compound  symmetry  method  energy difference ΔE = E(AFM) − E(FM) with both states in the same structure [meV per magnetic atom]  shift in FM stabilisation energy relative to antiparallel order for each 1% of volume expansion [meV per magnetic atom]  ferromagnetic moment size normalised to that in the antiparallel configuration  volume change on going from antiparallel to parallel spin order [%]  relative decrease in the AFM stabilization energy for a 1% volume expansion [%]  energy difference EFM − E_AFM at the same geometry [meV per magnetic atom]
MgAlCrO4  P4_122, tetragonal  r2SCAN+U  -21.3  1.88  1.01  0.22  8.8  21